## Zr on the Ti site at the (113) twin boundary in C54 TiSi2, solute coverage of one atom per 0.72 nm², a < b < c setting
RPBE results
remark: not checked against measurements
energy change on moving the solute from a substitutional site in bulk TiSi2 to the most stable segregation site: -0.36 eV